crystal; symmetry; case; theory; remark; result
Y2OsAgC; P4/mmm; -; GGA-PBEsol; -; E_form -0.38 eV/atom
LiTlC; F-43m; -; WC; -; K_0 82 GPa
SiH4 (monosilane); C2/c; pressurized to 8 GPa; r²SCAN+rVV10; -; calculated direct gap E_g,dir 5.399 eV
In2GaAlAs4; Amm2; -; r²SCAN; -; "crystal density 5.095 g/cm³; average nearest-neighbor distance 2.515 angstrom; a 4.157 angstrom; b-axis length 8.309 angstrom; c-axis length 11.81 angstrom; mean bond length between the As site and its 4 nearest neighbours 2.551 angstrom"
ordered Hf0.75Zr0.25Se2; P-3m1; -; r²SCAN+rVV10; -; atomic volume 25.3 Å³/atom
In2SiGeO7; P2_1; -; AM05; doubtful: it includes the strain energy of another functional's geometry; E_form -1.91 eV/atom
AlB2-type TaB2; P6/mmm; +2.4% biaxial strain in the (10-10) plane, other dimensions held; r²SCAN; -; "electronic density of states near the Fermi level (within about 0.2 eV) 0.359 states/eV per atom; mean Fermi speed 8.428 10⁵ m/s; E(ε) − E(0) 23.40 meV atom⁻¹; half-trace of the in-plane stress tensor (compression negative) 16.21 GPa"
Ti5HfSb2; P-4m2; -; GGA-PBEsol; without LO-TO splitting; top zone-centre optical mode 294 cm⁻¹
Ba2LuPO6; Fm-3m; -; HSE; -; E_form -2.85 eV/atom
Ti2MoSi; P4_2/mmc; -; r²SCAN; doubtful; room-temperature resistivity 97.2 μΩ·cm
Sr4As2ClBr; P2/m; -1% isotropic strain within the (100) plane; r²SCAN+D4; -; "ε_∞ (isotropic average) 5.078; direction-averaged n(0) 2.253"
MgY3O; Pmmm; -; HSE; -; E_form -1.19 eV/atom